Computed values

Formula & Symmetry & System & Functional & Remark & Result \\
\hline
isolated neutral Sc–As diatomic system & - & most stable electronic state found, E = 0 for the dissociated atoms & scalar-relativistic LDA & not checked against measurements & E$_{int}$ at R = 2 Å -3.296 eV; E$_{int}$ at R = 2.2 Å -4.053 eV \\
amorphous InGaZnO$_{4}$ & - & Ga atom (neighbours O at 1.89, 1.89, 1.92 and 2.01 Å; H at 1.75 Å; nearest metal Ga at 2.95 Å; 1.75 Å from the defect) at interstitial H (charge -1; as H on metal; nearest metals Ga at 1.8 Å, In at 2.0 Å, Zn at 2.3 Å, Ga at 2.9 Å and In at 3.2 Å) & r²SCAN & not checked against measurements; a learned potential made the glass; usually not the lowest form at this charge; includes a lasting rearrangement of the glass; without the cell's charged background, about 0.2 eV higher per unit of positive charge; with the core hole its sign may differ & initial-state contribution to the Ga 1s binding energy shift from the average over Ga atoms in the defect-free film 0.03 eV; defect-induced initial-state shift in the Ga 1s binding energy of the same atom -0.05 eV \\
hydrogen-terminated silicon (110) with one hydrogen atom on every surface atom & - & band of the Si-H stretch of SiH bonded to three Si (4 modes per cell) at the reacting site after the step Si-H* + MoO2Cl2 → Si-MoO2Cl* + HCl, in-plane cell area of 1.3 nm² & r2SCAN+rVV10 & the product may have lower forms & harmonic frequency ω of the band's lowest-frequency mode 2166 cm^-1; maximum harmonic wavenumber among the band's modes 2186 cm^-1; harmonic infrared absorption frequency for surface-normal polarisation 2176 cm^-1; IR frequency in the harmonic approximation, with the E-field along the surface 2169 cm^-1 \\
SiI(CH$_{3}$)$_{2}$* on Mo(110) & - & - & rev-vdW-DF2 & some starts fell apart, so it may be short-lived & net charge of the adsorbed species by Bader analysis -0.43 e; work function shift on adsorption at 1 adsorbate per 1.12 nm² -0.24 eV; harmonic ν$_{max}$ of the adsorbate 3013 cm^-1 \\
α-quartz SiO2 & P3221 & interstitial H, charge 0, spin 1/2, about C2 symmetry, nucleus: H with 6 O at 2.31 to 2.42 Å and 2 Si at 2.47 Å, part of the defect and with the most spin & PBEsol on HSE06 geometries & this charge is never the stable one & ¹H isotropic hyperfine coupling constant 1340 MHz; ¹H dipolar hyperfine coupling T (A∥ = a$_{iso}$ + 2T) 2.44 MHz; ∫(ρ↑ − ρ↓) dV over the atom's Voronoi cell 0.794 electrons \\
cyclic adsorbate cyclo[CH$_{2}$CH$_{2}$CH$_{2}$CHCHCH] on a Ru(10-11) slab & - & - & optB88-vdW//rev-vdW-DF2 & the same calculation in rev-vdW-DF2 missed its lab check & reaction energy of formation from gaseous CH$_{4}$ and gaseous H$_{2}$ 3.84 eV \\
alpha-aluminum(III) oxide & - & lead on the aluminum site, charge state +1, free-carrier scattering neglected, directionally averaged & r2SCAN + T-matrix and Boltzmann transport & this method missed its lab check on dopants that give free carriers; the defect's scattering is probably a little low; may not be converged in the phonon mesh & defect concentration for a 10% reduction in lattice thermal conductivity at 300 K 1.2e+19 cm^-3; defect concentration for a 50% reduction in lattice thermal conductivity at 300 K 2.3e+20 cm^-3 \\
bare Co(0001) & - & C atom (in C2H5; bonded to 3 H and C, and to Co of the surface) of reacted EtI (split into C2H5 (on Co) and I (on Co)), coverage 1.19 per nm² & RPBE ΔSCF on r2SCAN+rVV10 geometries & its lab check passed, but had no case like this; other products may be lower & C 1s BE (vs. E$_{F}$, one-point calibration to experiment) 284.72 eV \\
monoclinic HfO2 & P21/c & Si on Hf's site next to a vacancy of O, charge +1, spin 1/2, on the O site with 3 Hf at a mean 2.08 Å, about C1 symmetry, nucleus: Si with 4 O at 1.67 to 1.72 Å, part of the defect, 3.33 Å from the atom with the most spin & PBEsol on HSE06 geometries & this charge is never the stable one & ∫(ρ↑ − ρ↓) dV over the atom's Voronoi cell 0.014 electrons \\
decomposition step of surface-bound cyclic CH$_{2}$CH$_{2}$CH$_{2}$CH$_{2}$CH$_{2}$CH$_{2}$CH$_{2}$CH to cyclic CH$_{2}$CH$_{2}$CH$_{2}$CH$_{2}$CH$_{2}$CH$_{2}$CHCH plus adsorbed H on Ir(211) & - & - & harmonic transition-state theory on RPBE//rev-vdW-DF2 & - & 200 °C forward rate constant, log10(k/s⁻¹) 12.5; 300 °C forward rate constant, log10(k/s⁻¹) 12.7; 400 °C forward rate constant, log10(k/s⁻¹) 12.8; 300 °C reverse rate constant per site at unit coverages, log10(k/s⁻¹) 3.0 \\
the gas-phase ion-pair formation e⁻ + SiHCl2Br → SiHClBr⁺ + Cl⁻ + e⁻ & - & - & r2SCAN-D4//ωB97X-D3(BJ) & not checked against measurements & thermochemical onset at 0 K 8.81 eV \\
NH$_{2}$/NH-terminated β-Si$_{3}$N$_{4}$(0001) (6.0 NH$_{2}$ nm⁻², 6.0 NH nm⁻²) & - & band of the twist of NH2 bonded to Mo and Si (mixed with the wag of NH2 bonded to Mo and Si; one mode per cell) at the reacting site after the step Mo(CO)6 → Mo(CO)5* + CO, in-plane cell area of 1.5 nm² & rev-vdW-DF2 & such values missed their lab check in r2SCAN+rVV10; the product may have lower forms & vibrational frequency in the harmonic approximation 1071 cm^-1 \\
isolated neutral Sn–Tl diatomic system & - & classical trajectories on the repulsive branch of the lowest potential curve found, at the stated c.m. energy & scalar-relativistic ωB97M-V & not checked against measurements & σ$_{MT}$(E = 100 eV) 5.88 Å²; σ$_{MT}$(E = 300 eV) 3.91 Å²; σ$_{MT}$(E = 1000 eV) 2.27 Å²; σ$_{MT}$(E = 3000 eV) 1.27 Å² \\
wurtzite aluminium nitride & P6$_{3}$mc & carbon on the aluminum site, charge 0, spin 1/2, about Cs symmetry, nucleus: N with 1 C at 1.48 Å and 3 Al at 1.94 to 2.03 Å, 1.48 Å from the atom with the most spin & r2SCAN on HSE06 geometries & - & quadrupolar coupling constant C$_{Q}$ for nitrogen-14 3.33 MHz; ∫(ρ↑ − ρ↓) dV over the atom's Voronoi cell 0.025 electrons \\
a free-standing (111) film of 2 cation layers cut from polar orthorhombic (Pca21) ZrO2 & - & polar axis c, with 1 × (F⁻ added on the positive face and O replaced by F on the negative face) per 46 Å² cell & r2SCAN+rVV10 & not checked against measurements & average metal–oxygen bond distance for O bonded to 4 cations at the negatively poled surface 2.20 angstrom; mean net atomic charge from Bader analysis for oxygen bonded to 4 cations on the face at the negative end of the polarisation -1.33 e \\
hydroxylated anatase TiO$_{2}$(001) slab with 4.7 terminally bound OH per nm² of surface & - & C atom (in C2H5S; bonded to 3 H and C) of the adsorbed product of the step OH* + EtSH → SEt* + H2O, adsorbed at a surface density of 0.78 × 10¹⁴ per cm² & r2SCAN ΔSCF on r2SCAN+rVV10 geometries & not checked against measurements; the real surface's full reconstruction is left out; the product may have lower forms & shift in carbon 1s binding energy from that of C bonded to 3 H and C in ethyl mercaptan vapor -1.08 eV; initial-state part of the C 1s shift (relative to C bonded to 3 H and C in gaseous EtSH) 0.18 eV; final-state (screening) part of the C 1s shift (relative to C bonded to 3 H and C in gaseous EtSH) -1.26 eV \\